Compound; Space group; Theory; Result
hexagonal Fe2AsBr; No. 187; r²SCAN+rVV10; "density of states within about 0.2 eV of the Fermi level 1.151 states/eV per atom; mean Fermi velocity 2.003 10⁵ m/s; spin polarisation near the Fermi level -49.23 %; largest spin moment on one atom 2.687 μB"
tetragonal Pd (palladium); No. 139; PBEsol; "density of states within about 0.2 eV of the Fermi level 1.512 states/eV per atom; mean Fermi velocity 4.220 10⁵ m/s"